Computed values

[DD-r2SCAN] ferroelectric orthorhombic hafnia, Al–N defect pair (AlHf–NO), lowest-energy configuration for each charge state (remark: the supercell may bias an open shell's anisotropy; not checked against measurements): lowest eigenvalue of the elastic dipole tensor in charge state -1, with the Fermi level at the VBM (positive for lattice expansion) = -5.4 eV, intermediate principal double-force moment of the defect (elastic dipole, positive = expansive), charge -1, Fermi level at the top of the valence band = -3.1 eV, highest principal component of the elastic dipole tensor, P_max (charge state -1, Fermi level at the valence band maximum, positive for expansion of the host) = 4.3 eV
[DD-r2SCAN] aluminum nitride, Tc atom occupying an Al lattice site (TcAl), lowest-energy configuration for each charge state (remark: not checked against measurements): lowest eigenvalue of the elastic dipole tensor in charge state 0 (positive for lattice expansion) = 1.1 eV, middle principal value of the elastic dipole tensor Pij at q = 0 (positive = expands the crystal) = 9.4 eV, P1 in the 0 charge state (elastic dipole principal values ordered P1 ≥ P2 ≥ P3, positive for dilatation of the crystal) = 9.4 eV
[DFT (r2SCAN)] 4H-silicon carbide, F–O defect pair (F_C–O_i), lowest-energy configuration for each charge state (remark: not checked against measurements): lowest eigenvalue of the elastic dipole tensor in charge state +1, with the Fermi level at the VBM (positive for lattice expansion) = 6.3 eV, intermediate principal double-force moment of the defect (elastic dipole, positive = expansive), charge +1, Fermi level at the top of the valence band = 10.0 eV, highest principal component of the elastic dipole tensor, P_max (charge state +1, Fermi level at the valence band maximum, positive for expansion of the host) = 25.0 eV
[DFT (r2SCAN)] β-Ga2O3 in C2/m, Bi on Ga's site, in its lowest form at each charge (remark: the supercell may bias an open shell's anisotropy; not checked against measurements): lowest eigenvalue of the elastic dipole tensor in charge state +1, with the Fermi level at the VBM (positive for lattice expansion) = 13.8 eV, intermediate principal double-force moment of the defect (elastic dipole, positive = expansive), charge +1, Fermi level at the top of the valence band = 15.3 eV, highest principal component of the elastic dipole tensor, P_max (charge state +1, Fermi level at the valence band maximum, positive for expansion of the host) = 18.3 eV
[DD-r2SCAN] wurtzite GaN in P63mc, interstitial Ni, in its lowest form at each charge (remark: not checked against measurements): lowest eigenvalue of the elastic dipole tensor in charge state +1, with the Fermi level at the VBM (positive for lattice expansion) = 12.5 eV, intermediate principal double-force moment of the defect (elastic dipole, positive = expansive), charge +1, Fermi level at the top of the valence band = 13.8 eV, highest principal component of the elastic dipole tensor, P_max (charge state +1, Fermi level at the valence band maximum, positive for expansion of the host) = 16.6 eV
[DFT (r2SCAN)] monoclinic zirconium dioxide in P2_1/c, #14, Cl–vacancy defect pair (ClO–VZr), lowest-energy configuration for each charge state (remark: not checked against measurements): lowest eigenvalue of the elastic dipole tensor in charge state -1, with the Fermi level at the VBM (positive for lattice expansion) = -2.4 eV, intermediate principal double-force moment of the defect (elastic dipole, positive = expansive), charge -1, Fermi level at the top of the valence band = 3.2 eV, highest principal component of the elastic dipole tensor, P_max (charge state -1, Fermi level at the valence band maximum, positive for expansion of the host) = 7.0 eV
[DFT (r2SCAN)] θ-aluminum oxide in C2/m, #12, Ga at an interstitial site (Ga_i), ground-state configuration along the migration path (remark: a rival form or path lies close; not checked against measurements): lowest eigenvalue of the elastic dipole tensor in charge state +1, with the Fermi level at the VBM (positive for lattice expansion) = 14.7 eV, intermediate principal double-force moment of the defect (elastic dipole, positive = expansive), charge +1, Fermi level at the top of the valence band = 25.2 eV, highest principal component of the elastic dipole tensor, P_max (charge state +1, Fermi level at the valence band maximum, positive for expansion of the host) = 40.9 eV
[DD-r2SCAN] InGaZnO4 in P2/m, Co on Ga's site, with its cations ordered, in its lowest form at each charge (remark: the supercell may bias an open shell's anisotropy; not checked against measurements): lowest eigenvalue of the elastic dipole tensor in charge state 0 (positive for lattice expansion) = -0.3 eV, middle principal value of the elastic dipole tensor Pij at q = 0 (positive = expands the crystal) = 0.4 eV, P1 in the 0 charge state (elastic dipole principal values ordered P1 ≥ P2 ≥ P3, positive for dilatation of the crystal) = 1.2 eV
[hybrid DFT (HSE06)] diamond (carbon), B–H defect pair (B_C–H_i), lowest-energy configuration for each charge state (remark: the pair may not be bound): lowest eigenvalue of the elastic dipole tensor in charge state -1, with the Fermi level at the VBM (positive for lattice expansion) = 9.1 eV, intermediate principal double-force moment of the defect (elastic dipole, positive = expansive), charge -1, Fermi level at the top of the valence band = 9.2 eV, highest principal component of the elastic dipole tensor, P_max (charge state -1, Fermi level at the valence band maximum, positive for expansion of the host) = 40.0 eV
[DD-r2SCAN] silicon, Cl at an interstitial site (Cl_i), lowest-energy configuration for each charge state: lowest eigenvalue of the elastic dipole tensor in charge state +1, with the Fermi level at the VBM (positive for lattice expansion) = 5.1 eV, intermediate principal double-force moment of the defect (elastic dipole, positive = expansive), charge +1, Fermi level at the top of the valence band = 6.4 eV, highest principal component of the elastic dipole tensor, P_max (charge state +1, Fermi level at the valence band maximum, positive for expansion of the host) = 27.2 eV